Computed values

bare Mo(110) slab, surface Mo atom (bonded to 10 Mo, and to O of the adsorbate; 0.1 Å above the adsorbate-free surface's top heavy atom; one of 2 alike) beside intact adsorbed tricarbonyl(1,3-cyclohexadiene)ruthenium, coverage 0.89 per nm²
functional: r2SCAN+rVV10
minimum Mo–Mo bond length: 2.65 angstrom
d$_{max}$(Mo–Mo): 3.24 angstrom
length of the Mo-O bond to the adsorbed species: 2.28 angstrom